formula & case & method & remark & result \\
\hline
Fe_In near the a-HfO₂/a-In₃GaZn₂O₈ interface & 0.7 Å into the amorphous In3GaZn2O8 from interface 2, at a site bonded to 6 O & DFT-r2SCAN & one site in one model; shallow levels aren't counted; includes a wider rearrangement of the stack & lowest-formation-energy charge state with the Fermi level at the valence band edge of amorphous In₃GaZn₂O₈ 1 e; stable defect charge for the Fermi level at the bottom of the conduction band of amorphous In₃GaZn₂O₈ 0.00 e \\
vacant O site with NH introduced, near the interface of amorphous Al₂O₃ on amorphous In₃GaZn₂O₈ & 0.4 Å into the amorphous In3GaZn2O8 from interface 1 & DFT-r2SCAN & one site in one model; shallow levels aren't counted; the passivant doesn't stay bonded at the defect; includes a wider rearrangement of the stack; a more oxidized form may be more stable & lowest-formation-energy charge state with the Fermi level at the valence band edge of amorphous In₃GaZn₂O₈ 6 e \\